According to optB88-vdW, the neutral Va_Pd defect (site 4 of 5) in Nb-Pd-Zn compound NbPd14Zn (P4/mmm, #123) (32-atom cell) has a DOS within ~0.4 eV of EF of 0.966 states/eV per atom.

At the BLYP level, a (001)-oriented surface of lanthanum bismuth oxide (LaBiO4) (C2/c, #15) (10.3 Å film) shows an E_vac − E_VBM of 5.54 eV.

According to PBEsol0, the neutral Va_Se defect (site 2 of 3) in Cd7Se5Te2 (I-4m2, #119) (28-atom cell) (remark: doubtful: the cell's symmetry or starting geometry may have kept it from a lower structure) has a computed largest gap near EF of 1.759 eV and a computed energy gap between occupied and unoccupied states of 1.759 eV.

According to evGW0@r²SCAN, thallium copper sulfide (TlCuS) (P4/nmm, #129) has a computed VBM–CBM gap of 0.35 eV.

According to r2SCAN, VPd5 (Cmmm) has a volume per atom of 14.7 A^3/atom.

According to optB86b-vdW, cesium rubidium vanadium nitride (CsRbV2N4) (F-43m, #216) has a computed VBM–CBM gap of 0.54 eV.

At the LDA level, the Ga_In defect (next to 1 In and 3 Te) in ordered InTe0.5Se0.5 (P-6m2, #187) (1 in 16) (remark: doubtful: it includes the strain energy of another functional's geometry) shows a substitution energy E_sub of -0.04 eV.

According to r2SCAN, a (001)-oriented surface of Sc-Ni-Cu compound Sc2NiCu6 (C2/m, #12) (11.2 Å film) has an E_vac − EF of 3.48 eV.

At the r²SCAN+D3(BJ)-ATM level, the Ti-Al compound TiAl (Pmma, #51) shows a volume per atom of 16.0 A^3/atom.

At the PBEsol level, ordered LaSi0.5Ge0.5 (P21/m, #11) shows a DOS within ~0.4 eV of EF of 0.809 states/eV per atom and a mixing enthalpy with respect to Cmcm LaGe and Cmcm LaSi of 7.796 meV per atom.

According to LDA, a sheet of MoVTe4 (Cm) (1 layer) (remark: doubtful) has a DOS within ~0.2 eV of EF of 0.468 states/eV per atom.

According to r2SCAN, the neutral Ge_Zn defect (5-fold site) in strontium zinc tin germanide (Sr2Zn3SnGe4) (P-4m2, #115) (30-atom cell, from the pure elements) (remark: doubtful) has an E_form of 1.04 eV.

According to LDA, a (100)-oriented surface of Nb-Au compound Nb2Au (P4/nmm, #129) (8.4 Å film) (remark: doubtful: it includes the strain energy of another functional's geometry) has a surface formation energy of 2.61 J m-2.

At the PBEsol level, In5AlN5As (P1) shows a DOS within ~0.4 eV of EF of 0.073 states/eV per atom.

According to HSE06, the (010) surface of Sr2Cu (Pnma) (4.3 Å film) has a computed VBM–CBM gap of 0.00 eV.

According to r2SCAN, Ag substituting for Rh in RhSn2 (I4/mcm) (1 in 8) has a DOS within ~0.4 eV of EF of 0.365 states/eV per atom.